When an iridium interstitial in m-HfO₂ (charge +2, spin 1/2, about Ci symmetry, nucleus: Hf with 7 O at 2.02 to 2.29 Å, 4.73 Å from the atom with the most spin, mean of 2 alike) is calculated with DD-PBE0 on HSE06 geometries (remark: hardly checked against measurements for such a metal; the isotropic part lacks core polarization), the A_iso(¹⁷⁷Hf) is 8.80 MHz and the ¹⁷⁷Hf dipolar HFC A_dip (A∥ = A_iso + 2A_dip) is 1.44 MHz.